First-principles data

beta-SrBr2 [Fm-3m] by PET-OMAD-S+D3(BJ) (machine-learned potential) => frequency of the lowest Γ-point optical mode (negative values denote imaginary frequencies) 116.3 cm-1
lithium nitrate [R32, No. 155] by PBEsol => frequency of the lowest Γ-point optical mode (negative values denote imaginary frequencies) 130.1 cm-1